Calculated properties

r2SCAN gives scheelite-type YAsO4 an electron band mass of 0.50 mₑ.
LDA gives Ba3Mn3Zn3Se8S [P1] (middle pair) (remark: not the ground state; doubtful: it includes the strain energy of another functional's geometry) a pairwise interaction energy ΔE_int (positive = repulsive) of 0.025 eV.
HSE06 gives a (110)-oriented film of ordered Mg0.5Zn0.5Te (about 11 Å thick, with Se for the outermost Te) an E_vac − E_VBM of 6.06 eV.
HSE06 predicts that a MoRu2Al(110) slab [P4/mmm] (8.4 Å film) has a DOS near E_F (about ±0.2 eV) of 0.562 states/eV per atom.
PBEsol predicts that Nb(Mo) in TaWMo2Co12 [P-6m2] (1 in 6) has a substitution energy E_sub of -0.52 eV.
BLYP gives V3Cr3Mn2 [Pmmm] a DOS near E_F (about ±0.4 eV) of 0.660 states/eV per atom.
mBEEF predicts that the (110) surface of MgHN [Ama2] (3.5 Å film) has an EA of 2.43 eV.
HSE06 gives Ni6AgIn4Bi [Imm2] a DOS near E_F (about ±0.4 eV) of 0.350 states/eV per atom.